compound	system	method	remark	result
unsupported (100) nanosheet comprising 4 cationic layers of orthorhombic Pca21-HfO2	polar axis c, bare	PBEsol on r²SCAN+rVV10 geometries	not checked against measurements	surface energy (mean of both faces) 1.60 J/m²; energy relative to the bulk monoclinic (P21/c) phase 689.2 meV per cation; energy of the crystal that it was cut from relative to the bulk monoclinic (P21/c) phase 60.0 meV per cation; magnitude of the difference between its faces' vacuum levels 0.00 eV
unsupported 5-cation-layer ZrO2 (111) slab cleaved from the cubic Fm-3m phase	at -3% biaxial strain, bare, held to its symmetry	LDA on r²SCAN+rVV10 geometries	not checked against measurements; keeps its phase only while its symmetry is held	surface energy (mean of both faces, relative to the equally strained crystal) 1.01 J/m²; energy relative to the bulk monoclinic (P21/c) phase without strain 381.6 meV per cation; magnitude of the difference between its faces' vacuum levels 0.00 eV